zinc-blende MgSe (F-43m), +1.5% biaxial strain in the (001) plane by DFT-LDA => mean atomic volume 25.6 Å³/atom
V2Zn5Pt (C222) by PET-OMat-S (machine-learned potential) => bulk elastic modulus 118 GPa
Zr6Ni2ON (C2/m) by DFT-LDA (remark: doubtful: it includes the strain energy of another functional's geometry) => heat of formation -1.32 eV atom⁻¹
Ga2InTe2 (Cm, monoclinic) by r2SCAN+SOC => mean atomic volume 26.9 Å³/atom
V4NiPd (Cmmm), +1.5% biaxial strain in the (001) plane by HSE => mean atomic volume 12.9 Å³/atom
GaTa (Cmcm, orthorhombic) by HSE => lowest ω_opt(Γ) (< 0 if imaginary) 74.14 1/cm
S3Zr (P2_1/m, monoclinic), biaxial ε_∥ = -2.4%, (001) plane by DFT-LDA => mean atomic volume 18.9 Å³/atom
L12 Pd3Ti, +2% biaxial strain parallel to (001), zero out-of-plane strain by HSE => density of electronic states g(E) within roughly 0.2 eV on either side of the Fermi level 0.331 states/eV per atom, average v_F 2.990 10⁵ m/s, strain energy per atom 15.10 meV per atom, average in-plane stress (σ_xx + σ_yy)/2 (tensile > 0) 7.817 GPa
Al6CuZn2 (P-62m, hexagonal) by MACE-MPA-0 (machine-learned potential) => shear modulus (VRH average) 9.16 GPa, VRH-averaged elastic modulus E 25.67 GPa, C11 99.14 GPa, C12 52.66 GPa, C13 62.18 GPa, C33 51.81 GPa
MgPt4AgSb (P4/mmm) by DFT-LDA => density of electronic states g(E) within roughly 0.2 eV on either side of the Fermi level 0.265 states/eV per atom
Mg2GeO4 (Imma), at 4 GPa by SCAN0 => computed bandgap energy 6.05 eV; vs expt.: Mg2GeO4 (spinel, Fd-3m): optical gap 5.1 eV (film, spectroscopic ellipsometry)
CsRbCa2P2 (P4mm) by DFT-LDA => mean atomic volume 31.2 Å³/atom
Cl6Na2PbSn (R3, rhombohedral) by vdW-DF2 => mean atomic volume 29.5 Å³/atom
BaPt2Zn2 (I4/mmm, tetragonal) by GGA-PBEsol => density of electronic states g(E) within roughly 0.2 eV on either side of the Fermi level 0.378 states/eV per atom
Bi2Mg2Sr (I4/mmm, tetragonal), biaxial ε_∥ = -1%, (001) plane by PBEsol+D3 => mean atomic volume 29.5 Å³/atom
In2ZnZr (P4/mmm, tetragonal) by GGA-PBEsol => computed bandgap energy 0.00 eV
chalcopyrite As2SiZn by M11-L => computed direct band gap 1.703 eV; vs expt.: smallest direct gap 2.13 eV (300 K, A transition, electroreflectance)
CrMo3Ru2 (R-3m, rhombohedral), biaxial ε_∥ = -1.2%, (11-20) plane by TM => mean atomic volume 14.4 Å³/atom
IrLiSe2 (P-3m1, trigonal) by WC (remark: doubtful: it includes the strain energy of another functional's geometry) => heat of formation -0.65 eV atom⁻¹
AlMgZr2 (I4/mmm, tetragonal) by GGA-PBEsol => orientation-averaged ρλ product 10.70 10⁻¹⁶ Ω m², in-plane ρ_0 × λ (⊥ c) 8.763 10⁻¹⁶ Ω m², out-of-plane (c-axis) ρλ product 19.18 10⁻¹⁶ Ω m², Poisson's ratio (Hill) 0.311, longitudinal sound velocity v_l (polycrystalline) 5.369 km s⁻¹, transverse elastic wave velocity in the polycrystal 2.810 km s⁻¹
CaSe2Sn (R-3m, rhombohedral) by GGA-PBEsol (remark: without LO-TO splitting) => maximum zone-center phonon frequency (no LO-TO splitting) 204 1/cm
Sr3CaGa2 (P4/mmm) by WC => density of electronic states g(E) within roughly 0.2 eV on either side of the Fermi level 0.757 states/eV per atom
MgBeSi2As4 (I-4) by r²SCAN => C13 55.02 GPa, C33 115.0 GPa, C44 56.79 GPa, Poisson's ratio (Hill) 0.253, longitudinal sound velocity v_l (polycrystalline) 5.890 km s⁻¹, transverse elastic wave velocity in the polycrystal 3.385 km s⁻¹
Ga2IrRuSr (I-4m2, tetragonal) by PET-OMat-S (machine-learned potential) => C44 16.15 GPa, Poisson's ratio (Hill) 0.342, longitudinal sound velocity v_l (polycrystalline) 3.381 km s⁻¹, transverse elastic wave velocity in the polycrystal 1.658 km s⁻¹, Debye temperature from elastic constants 205.2 K
C5CrSi3Ti (P3m1, trigonal) by SevenNet-0 (machine-learned potential) (remark: without LO-TO splitting) => maximum zone-center phonon frequency (no LO-TO splitting) 794 1/cm
CuP2Zr6 (P-62m, hexagonal) by PET-OMat-S (machine-learned potential) => bulk elastic modulus 124 GPa
Hg4Mg2S3Se3 (P1, triclinic) by r²SCAN => CBM effective mass 0.09 mₑ
CdIn2N4Si (I-42m, tetragonal), P = 10 GPa by r²SCAN => lattice parameter along the a axis 4.849 angstrom, length of lattice vector c 8.757 angstrom, crystallographic density D_x 6.873 g/cm^3, average nearest-neighbour interatomic distance 1.890 angstrom
HfMoZrCN2 (Cmcm) by MACE-MPA-0 (machine-learned potential) => mean atomic volume 11.6 Å³/atom
TiTaSi2 (P2/m) by PET-MAD-S 1.6 (machine-learned potential) => mean atomic volume 15.2 Å³/atom
AuPS2 (Pm), +2% biaxial strain in the (100) plane by rev-vdW-DF2 => strain energy per atom 5.981 meV per atom, average in-plane stress (σ_xx + σ_yy)/2 (tensile > 0) 2.114 GPa
InPd2Sr (P6_3/mmc, hexagonal), ε_[11-20] = -0.5%, uniaxial by HSEsol => mean atomic volume 23.0 Å³/atom